Within DFT (r2SCAN), polar orthorhombic (Pca21) ZrO2 with Ba on 3.12% of the cation sites and compensating vacancies on 1.56% of the O sites ((001) film at -2% biaxial strain, one quasi-random Zr31BaO63 cell, single domain, axis 1 the long one and 3 along the polarization as counted from fluorite) (remark: not checked against measurements; functionals disagree widely) is found to have a d33,f along the film normal of -2.09 pm/V.
Within r2SCAN+rVV10//rev-vdW-DF2, splitting of W(C2H5)Cl4* into co-products WCl4* and C2H5* on the (110) face of tungsten (remark: this method puts whole depositions too far uphill) is found to have a reaction energy at infinite separation of the adsorbed species of -0.83 eV.
Within r2SCAN+rVV10, monoclinic HfO2, space group P21/c, with Gd on 3.12% and Nb on 3.12% of cation sites (fully relaxed, single Hf30GdNbO64 SQS) is found to have a calculated density of 10.009 g/cm3 and an effective polar phonon wavenumber of 342 cm⁻¹.
Within r2SCAN-D4//ωB97X-D3(BJ), Ta(OH)2⁺ formation from gas-phase TaO(OH)2 (e⁻ + TaO(OH)2 → Ta(OH)2⁺ + O + 2e⁻) (remark: not checked against measurements; a ground state's spin is unsure) is found to have a thermochemical threshold at 0 K of 14.94 eV.
Within harmonic transition-state theory on optB88-vdW//rev-vdW-DF2, the elementary step CHCHCHC(ads) → CHCHCH(ads) + C(ads) on tetragonal MoSi2(112) with Si termination (remark: the same calculation in rev-vdW-DF2 missed its lab check on barriers; the surface itself rearranges) is found to have a log₁₀(k_−1/s⁻¹), reverse step, per site with θ = 1 for each reacting adsorbate, T = 300 °C of 5.5.
Within PBEsol on HSE06 geometries, the model's 7 O atoms bonded to two Al and one Si in the amorphous Al2O3 in a stack of a-Al2O3/a-Si3N4 stack (remark: atoms' shifts narrowly missed their lab check; one small model of the interface) is found to have an average initial-state O 1s core-level shift relative to the mean binding energy inside the amorphous Al2O3 of 0.12 eV, a min ΔEB(O 1s, initial state) relative to the amorphous Al2O3 interior mean of -0.47 eV and a maximum initial-state O 1s binding energy minus the corresponding average inside the amorphous Al2O3 of 1.38 eV.
Within scalar-relativistic MP2, a pair of neutral Ca and Ta atoms in vacuum (lowest state found, impact parameter b = 0, vs. Ecm) (remark: not checked against measurements; lacks spin-orbit coupling, which matters here; less sure, as one determinant describes the pair poorly) is found to have a closest-approach distance at 1 eV of 2.246 Å.
Al(C2H5)2Cl adsorbed on the Al/Sc-terminated Al3Sc(111) surface was studied in rev-vdW-DF2, where its change in zero-point vibrational energy (ZPVE) upon adsorption equals -0.03 eV, its sum of net atomic Bader charges over the adsorbate equals -0.47 e, its work-function difference between the surface with and without the adsorbate, one adsorbate per 1.16 nm² equals -0.01 eV and its highest adsorbate normal-mode frequency (harmonic approximation) equals 2987 cm⁻¹.